First-principles data

According to r2SCAN meta-GGA, K2NaI2Br (space group Immm) (remark: doubtful: the cell and its end members may not have kept one structure) has an energy of mixing ΔE$_{mix}$ (reference states: K$_{2}$NaI$_{3}$ and K$_{2}$NaBr$_{3}$, both in space group Immm) of 7.393 meV/atom.